First-principles data

| Crystal | Symmetry | Method | Result |
|---|---|---|---|
| Hf2Ti3Fe2 | C2/m | r²SCAN | plasma frequency 2.40 eV; Fermi-surface rms average of vF 1.97 ×10⁵ m/s; product of resistivity and mean free path 18.7 ×10⁻¹⁶ Ω m²; ωp,min 1.68 eV; maximum plasma energy ħω_p 3.34 eV; ρ0λ along the best axis 10.5 ×10⁻¹⁶ Ω m² |
| Hf3Co2Pd | P4/mmm | r²SCAN | plasma frequency 3.83 eV; Fermi-surface rms average of vF 3.92 ×10⁵ m/s; product of resistivity and mean free path 14.4 ×10⁻¹⁶ Ω m²; ωp,min 2.00 eV; maximum plasma energy ħω_p 4.47 eV; ρ0λ along the best axis 10.9 ×10⁻¹⁶ Ω m² |
| Ag3Br2F6Tc | C2/m | r²SCAN | plasma frequency 1.18 eV; Fermi-surface rms average of vF 1.35 ×10⁵ m/s; product of resistivity and mean free path 54.5 ×10⁻¹⁶ Ω m²; ωp,min 0.69 eV; maximum plasma energy ħω_p 1.51 eV; ρ0λ along the best axis 37.5 ×10⁻¹⁶ Ω m² |
| RuSn2Y6 | P-62m | r²SCAN | plasma frequency 1.58 eV; Fermi-surface rms average of vF 2.44 ×10⁵ m/s; product of resistivity and mean free path 54.7 ×10⁻¹⁶ Ω m²; ωp,min 1.31 eV; maximum plasma energy ħω_p 2.00 eV; ρ0λ along the best axis 35.3 ×10⁻¹⁶ Ω m² |
| Zr6VBi2 | P-62m | r²SCAN | plasma frequency 1.50 eV; Fermi-surface rms average of vF 1.67 ×10⁵ m/s; product of resistivity and mean free path 39.0 ×10⁻¹⁶ Ω m²; ωp,min 1.29 eV; maximum plasma energy ħω_p 1.87 eV; ρ0λ along the best axis 26.6 ×10⁻¹⁶ Ω m² |
| MgScZn4 | F-43m | r²SCAN | plasma frequency 5.38 eV; Fermi-surface rms average of vF 7.24 ×10⁵ m/s; product of resistivity and mean free path 12.8 ×10⁻¹⁶ Ω m² |
| Pd2TiZn | I4/mmm | r²SCAN | plasma frequency 1.76 eV; Fermi-surface rms average of vF 2.47 ×10⁵ m/s; product of resistivity and mean free path 53.3 ×10⁻¹⁶ Ω m²; ωp,min 1.68 eV; maximum plasma energy ħω_p 1.80 eV; ρ0λ along the best axis 43.2 ×10⁻¹⁶ Ω m² |
| AmMg3P3 | P63/mmc | r²SCAN | plasma frequency 1.71 eV; Fermi-surface rms average of vF 2.31 ×10⁵ m/s; product of resistivity and mean free path 45.2 ×10⁻¹⁶ Ω m²; ωp,min 0.07 eV; maximum plasma energy ħω_p 2.09 eV; ρ0λ along the best axis 30.2 ×10⁻¹⁶ Ω m² |
| V4W5Mo | P4/mmm | r²SCAN | plasma frequency 6.86 eV; Fermi-surface rms average of vF 6.83 ×10⁵ m/s; product of resistivity and mean free path 7.98 ×10⁻¹⁶ Ω m²; ωp,min 6.27 eV; maximum plasma energy ħω_p 7.13 eV; ρ0λ along the best axis 7.26 ×10⁻¹⁶ Ω m² |
| YIr6Si4 | P-6m2 | r²SCAN | plasma frequency 2.73 eV; Fermi-surface rms average of vF 3.79 ×10⁵ m/s; product of resistivity and mean free path 28.5 ×10⁻¹⁶ Ω m²; ωp,min 2.45 eV; maximum plasma energy ħω_p 3.23 eV; ρ0λ along the best axis 22.8 ×10⁻¹⁶ Ω m² |
| PdRhSn2Sr | I-4m2 | r²SCAN | plasma frequency 4.70 eV; Fermi-surface rms average of vF 5.77 ×10⁵ m/s; product of resistivity and mean free path 13.5 ×10⁻¹⁶ Ω m²; ωp,min 4.20 eV; maximum plasma energy ħω_p 4.93 eV; ρ0λ along the best axis 11.6 ×10⁻¹⁶ Ω m² |
| Ag2In2La3 | C2/m | r²SCAN | plasma frequency 2.14 eV; Fermi-surface rms average of vF 3.00 ×10⁵ m/s; product of resistivity and mean free path 35.9 ×10⁻¹⁶ Ω m²; ωp,min 1.75 eV; maximum plasma energy ħω_p 2.47 eV; ρ0λ along the best axis 28.7 ×10⁻¹⁶ Ω m² |
| AuCCuSc2 | P4/mmm | r²SCAN | plasma frequency 5.04 eV; Fermi-surface rms average of vF 5.45 ×10⁵ m/s; product of resistivity and mean free path 11.0 ×10⁻¹⁶ Ω m²; ωp,min 4.85 eV; maximum plasma energy ħω_p 5.40 eV; ρ0λ along the best axis 9.88 ×10⁻¹⁶ Ω m² |
| Ge2Ni2Pd | Pm | r²SCAN | plasma frequency 4.29 eV; Fermi-surface rms average of vF 4.70 ×10⁵ m/s; product of resistivity and mean free path 13.5 ×10⁻¹⁶ Ω m²; ωp,min 3.39 eV; maximum plasma energy ħω_p 5.07 eV; ρ0λ along the best axis 10.6 ×10⁻¹⁶ Ω m² |
| NiTiZr | Pnma | r²SCAN | plasma frequency 2.59 eV; Fermi-surface rms average of vF 2.25 ×10⁵ m/s; product of resistivity and mean free path 18.7 ×10⁻¹⁶ Ω m²; ωp,min 2.45 eV; maximum plasma energy ħω_p 2.81 eV; ρ0λ along the best axis 14.4 ×10⁻¹⁶ Ω m² |
| Cl6CsCu2Rb2 | C2/m | r²SCAN+U+rVV10 | plasma frequency 0.77 eV; Fermi-surface rms average of vF 1.15 ×10⁵ m/s; product of resistivity and mean free path 101 ×10⁻¹⁶ Ω m²; ωp,min 0.06 eV; maximum plasma energy ħω_p 1.33 eV; ρ0λ along the best axis 34.1 ×10⁻¹⁶ Ω m² |